Simulation summary

anatase-phase TiO$_2$ in which 1 Lu and 1 Ta replace Ti atoms in a cell of 16 formula units, lowest arrangement found, stress-free, space group Pm, the ideal anatase cell's axes a ≤ b
functional: r2SCAN+rVV10
remark: this method missed its lab check; the cell is polar, so this may be a frozen ferroelectric's response
frequency of the a-polarised soft phonon: 237 cm⁻¹
soft-mode frequency (E ∥ b): 79 cm⁻¹
soft phonon frequency for polarization along c: 310 cm⁻¹
soft-mode dielectric strength normalised to the sum over all polar phonons (E ∥ a): 0.47
Δε$_{soft}$/ε$_{ion}$ along b: 0.20
soft-mode fraction of the ionic dielectric constant along c: 0.13

F-covered Ag(111) at a coverage of 4.6 F atoms/nm², starting from the clean surface, reaction 1/2 F2(g) → F(surface), 0.86 nm² cell
functional: rev-vdW-DF2//r2SCAN+rVV10
remark: r2SCAN+rVV10 missed its lab check
mean energy of reaction for building up this coverage from zero: -2.52 eV
mean ΔE$_{rxn}$ from 3.5 nm⁻² up to this coverage: -2.47 eV

an O vacancy with 2 N in place of 2 O beside it near the interface of amorphous Al2O3 on amorphous SiO2, 1.2 Å into the amorphous Al2O3 from interface 1
functional: HSE06
remark: one site in one model; includes a wider rearrangement of the stack; this method missed its lab check
thermodynamic charge-state transition energy (+1/0) measured from the valence band top of amorphous Al$_2$O$_3$: 1.60 eV

bare Si0.5Ge0.5(100), with buckled dimers (p(2×2)), O atom (bonded to C) of intact adsorbed CO, coverage 0.82 per nm²
functional: r2SCAN on r2SCAN+rVV10 geometries
remark: one random arrangement of the alloy; less sure, as electrons probably drifted into a level that the hole pulls down
final-state partial charge on O from Bader analysis, including the charge of the core hole: -0.68 e
Bader electrons gained by the adsorbate upon core-hole creation (overestimates the charge transfer): 0.91

amorphous mixed oxide of indium, gallium and zinc in the atomic proportions 1:4:1, O atom (bonded to 2 Ga and 1 Zn at 1.85 to 1.96 Å), defect-free, quenched sample 6
functional: r²SCAN
remark: such values missed their lab check; a learned potential made the glass
¹⁷O quadrupole coupling constant (C_Q): 4.59 MHz
η (EFG): 0.87

rearranged form of bare monoclinic HfO2(001), then modified (O replaced by 2 F: 8.5 per nm²), recoil ejection of HfF5 from the surface, kick along the outward normal to the group HfF5 as a whole with ligands that it shared with its neighbours, which has 1 Hf-O, 1 Hf-F and 5 F-Hf bonds to the surface and whose Hf lies 1.57 Å below the highest atom, 1.06 nm² cell at 0 K
functional: r²SCAN
remark: not checked against measurements
unrelaxed binding energy of HfF$_5$ (cost of removal as a neutral unit, all atoms fixed): 14.07 eV

2H-aluminium nitride, H$_{\mathrm{N}}$ defect, charge -1, 1 unpaired electron, H relaxed off the site, like an interstitial beside a vacancy
functional: HSE06 (partly with r2SCAN force constants) + T-matrix
remark: not checked against measurements; the defect's scattering is probably a little low; a charged defect's resonance can depend on the cell's size; leaves out scattering by the defect's spin or reorientation; the change in the bonds probably reaches beyond the atoms calculated; from a small supercell, whose images affect the defect strongly; rough, as a distortion around the defect is nearly unstable
first (lowest) phonon-scattering resonance frequency, from phase shifts, whether sharp or broad: 3.2 THz

CoCl2(10-14) with one added CoCl2 unit, reaction Co* + 2 Cl* + NH3(g) → CoCl2(NH3)(g) at the added Co atom (originally bonded to 4 Cl), 1.49 nm² cell
functional: HSE06-D3(BJ)//r2SCAN+rVV10
remark: not checked against measurements
net reaction energy per atom removed: 0.22 eV

Fe on Ga's site with added H near the interface of amorphous SiO2 on amorphous InGaZnO4, 2.6 Å into the amorphous InGaZnO4 from interface 1
functional: r²SCAN
remark: one site in one model; not checked against measurements
energy change on passivation, atoms exchanged with H$_2$ molecules, Fermi level at midgap of amorphous InGaZnO$_4$ (negative if exothermic): -1.59 eV

(2×2) adatom and rest-atom reconstruction of bare Si(111), Zr atom (in Cl3Zr; bonded to 3 Cl, and to 2 Si of the surface) of reacted ZrCl4 (split into Cl3Zr (on Si) and Cl (on Si)), coverage 0.65 per nm²
functional: HSE06 ΔSCF on r2SCAN+rVV10 geometries
remark: its lab check passed, but had no case like this; the real surface's full reconstruction is left out; its calibration, in a metal, may not carry over; other products may be lower; less sure, as electrons probably drifted into a level that the hole pulls down; less sure for a transition metal in a compound
Zr 3d5/2 core ionization energy (relative to the vacuum level of the surface with no adsorbate, calibrated using one experimental peak): 185.56 eV

amorphous Ga$_2$O$_3$ (a-Ga$_2$O$_3$), Ga atom (bonded to 4 O; 3.95 Å from the defect) at interstitial H (charge -1; as H on metal; nearest metals Ga at 1.6 Å, Ga at 2.3 Å, Ga at 3.0 Å, Ga at 3.1 Å and Ga at 3.2 Å)
functional: LAK on r2SCAN geometries
remark: such values missed their lab check; a learned potential made the glass; usually not the lowest form at this charge
⁷¹Ga quadrupole coupling C_Q (eQV_zz/h): -19.9 MHz

sinoite (disilicon dinitride oxide), Ag$_{\mathrm{i}}$ migration, path: the lowest for long-range travel along one line, charge 0
functional: r²SCAN
remark: the supercell may bias an open shell's anisotropy; not checked against measurements
strain derivative of the migration barrier for biaxial strain in the (001) plane (tensile positive): -53 meV/%
strain coefficient of the migration energy under uniaxial tension along [100]: -7 meV/%

amorphous Ga-Zn mixed oxide with a molar Ga-to-Zn ratio of 2:1, O atom (bonded to 3 Ga; 1.55 Å from the defect) at an O vacancy with two H 3.4 and 5.8 Å away (charge +2; as one H on metal and a hydroxyl; the missing O was bonded to 2 Ga and 1 Zn; the metals nearest to the vacant site are Ga at 1.7 Å, Ga at 2.0 Å, Zn at 2.2 Å, Ga at 3.3 Å and Zn at 3.4 Å)
functional: HSE06 on r2SCAN geometries
remark: such values missed their lab check; a learned potential made the glass; includes a lasting rearrangement of the glass
¹⁷O quadrupole coupling constant (C_Q): 6.86 MHz

aqueous cleavage of the Ga-N bond of Ga(NH$_2$)$_2$(NH$_3$)-NHGa(NH$_2$)$_2$(NH$_3$) (a cluster model of GaN) by H$_2$O$_2$ (keeping its O-O bond), 3 further explicit waters, etchant at 1 mol/L, an alternative to the lowest path found, a path on which the metal first binds the new group
functional: ωB97M-V/SMD//B3LYP-D4
remark: this method missed its lab check; the metal has fewer neighbors than in many solids, so may react far more easily than its film; the metal may hold too few waters; ωB97M-V's barriers on metals are below measured ones; forms with a further bridge, which can be much lower, were left out
Gibbs free energy barrier at 25 °C (largest rise from the reactants or any preceding minimum): 49.8 kJ/mol

amorphous In-Ga mixed oxide with a molar In-to-Ga ratio of 1:5, O atom (neighbours Ga at 1.83 Å (which has 5 O), Ga at 1.96 Å (5 O), In at 2.13 Å (6 O)), defect-free, quenched sample 7, 1 eV broadening, energy scale calibrated to ZnO's measured peak
functional: r2SCAN with a full core hole
remark: such values missed their lab check; a learned potential made the glass
oxygen K-edge XAS onset (0.25 Mb cross-section threshold): 532.36 eV
O K-edge absorption centroid position in the 528–548 eV window: 538.71 eV
X-ray absorption peak energy E$_p$ (O K edge, 1st of 3 peaks): 534.8 eV
E$_{peak}$ (O K-edge XAS, 2nd of 3 peaks): 540.0 eV
energy of the 3rd of 3 peaks in the O K-edge XAS spectrum: 545.3 eV

OH/H$_2$O-terminated GaN(0001) (3:1, one adsorbate on each top Ga atom), Mo atom (in F6Mo; bonded to 6 F, and to O of the surface) of reacted MoF6 (turned into F6MoO (with O from the slab, on Ga)), coverage 0.95 per nm²
functional: r2SCAN ΔSCF on r2SCAN+rVV10 geometries
remark: its lab check passed, but had no case like this; the slab has an unscreened polarization field; the surface is metastable, as it has a lower form; the slab's own field lowers the top's lines by roughly 0.2 eV against the substrate's; its calibration, in a metal, may not carry over; other products may be lower; less sure, as electrons probably drifted into a level that the hole pulls down; functionals disagree widely; less sure for a transition metal in a compound
Mo 3d5/2 core ionization energy (relative to the vacuum level of the surface with no adsorbate, calibrated using one experimental peak): 239.31 eV